DFT results

LiLaIn6 (P4/mmm) by RPBE (remark: doubtful: it includes the strain energy of another functional's geometry) → formation energy -0.24 eV per atom
ZnCdMgO₃ (No. 156) by DFT-PBEsol → length of lattice vector a 3.340 Å, c lattice constant 16.45 Å, ρ 5.226 g cm⁻³, mean nearest-neighbour (NN) spacing 1.999 Å
ZnCu₂GeTe₄ (No. 121), under biaxial strain of +1% in the (001) plane by DFT-r2SCAN → length of lattice vector a 6.086 Å, c lattice constant 11.85 Å, ρ 5.869 g cm⁻³, mean nearest-neighbour (NN) spacing 2.587 Å, distance from zinc to the closest atom in its first coordination shell 2.678 Å, longest Zn bond length in the first coordination shell 2.678 Å; vs measured: unstrained ZnCu2GeTe4 (I-42m): a = 5.954 Å (reported as stannite, Cu/Zn disorder likely, X-ray diffraction); unstrained ZnCu2GeTe4 (stannite, I-42m): density 6.067 g/cm³ (300 K, X-ray)
Al₂Co (No. 164) by DFT-PBEsol → net spin moment 0.14 μB per atom
CoFeC₂O₆ (No. 148), under biaxial strain of -0.8% in the (0001) plane by DFT (LDA) → strain component in the direction normal to (0001) 1.069 %
ZrS₂, 2D form, uniaxial strain of -1.5% parallel to the shortest primitive vector by GFN1-xTB (tight binding) → calculated E_g^dir 1.081 eV
ordered Sc₂Se₁.₅Te₁.₅ (No. 12) by DFT (LDA) → formation energy -1.47 eV per atom
GaInNAs (No. 6), ε_[010] = +0.5%, uniaxial by PBE+D4 → density of states N(E) averaged over approximately E_F ± 0.2 eV 0.099 states/eV per atom
ordered Sn₀.₁₂₅Ge₀.₇₅Si₀.₁₂₅ (No. 156), uniaxially strained by +3% along [0001], zero transverse strain by DFT-HSE06 → calculated bandgap 0.00 eV
ZrW₃Se₈ (No. 25), ε_[001] = +1%, uniaxial by DFT-PBEsol → density of states N(E) averaged over approximately E_F ± 0.4 eV 0.319 states/eV per atom
ordered InSe₀.₅S₀.₅, 2D form, both in-plane lattice constants changed by +1.2% by HSE06@PBE → calculated bandgap 2.13 eV
MoW₂NbSe₈ (No. 156) by GFN1-xTB (tight binding) (remark: without LO-TO splitting) → highest-frequency Γ mode without LO–TO splitting 306 cm^-1